Computed values

compound & system & functional & remark & isotropic hyperfine constant a_iso of ¹³⁹La [MHz] & anisotropic ¹³⁹La hyperfine coupling constant b (A∥ = a + 2b) [MHz] \\
\hline
hexagonal lanthanum oxide & nearest-neighbor V_O–V_O pair, charge +1, spin 1/2, on the O site with 6 La at a mean 2.73 Å and the O site with 4 La at a mean 2.39 Å, about Cs symmetry, nucleus: La with 6 O at 2.33 to 2.76 Å, 3.75 Å from the atom with the most spin & HSE06 & hardly checked against measurements for such a metal; the orbital term is left out, and may be large; the isotropic part lacks core polarization & -102 & -9.81 \\